DFT results

formula	space group	theory	average QTAIM atomic volume of Tl [Å³]	average QTAIM atomic volume of Ge [Å³]	average QTAIM atomic volume of Cl [Å³]
TlGeCl3	P2_1/m	r2SCAN+rVV10	29.8	19.8	29.9